HZO (HfZrO4) (Pc), S_O, polar orthorhombic phase, Hf and Zr in alternate (001) planes, charge +1, spin 1/2, on the O site with 2 Hf and 1 Zr at a mean 2.11 Å, about C1 symmetry, nucleus: Zr with 6 O at 2.03 to 2.35 Å and 1 S at 2.50 Å, 2.5 Å from the atom with the most spin | PBEsol on HSE06 geometries (remark: this charge is never the stable one; the isotropic part lacks core polarization) | axial hyperfine parameter b of ⁹¹Zr (defined by A∥ = a + 2b): 0.27 MHz
zircon (ZrSiO4), nearest-neighbor V_O–F_O pair, charge 0, spin 1/2, about Cs symmetry, nucleus: Zr with 7 O at 2.10 to 2.29 Å, 3.01 Å from the atom with the most spin | hybrid DFT (HSE06) (remark: hardly checked against measurements for such a metal; this charge is never the stable one; the orbital term is left out, and may be large; the isotropic part lacks core polarization) | axial hyperfine parameter b of ⁹¹Zr (defined by A∥ = a + 2b): -3.61 MHz
baddeleyite (zirconia), nearest-neighbor H_i–Nb_Zr pair, charge +1, spin 1/2, about C1 symmetry, nucleus: Zr with 7 O at 2.05 to 2.28 Å, 3.43 Å from the atom with the most spin | PBEsol on HSE06 geometries (remark: hardly checked against measurements for such a metal; the isotropic part lacks core polarization) | axial hyperfine parameter b of ⁹¹Zr (defined by A∥ = a + 2b): -0.45 MHz